Computed values

GaN, Re_Ga defect, charge +1, spin 1/2, about Cs symmetry, nucleus: Ga with 4 N at 1.93 to 1.98 Å, 3.28 Å from the atom with the most spin, mean of 2 alike; DFT-HSE06 (remark: the isotropic part lacks core polarization); principal ⁶⁹Ga hyperfine value (smallest in size): 51.0 MHz; principal ⁶⁹Ga hyperfine value (middle in size): 51.4 MHz; principal ⁶⁹Ga hyperfine value (largest in size): 61.8 MHz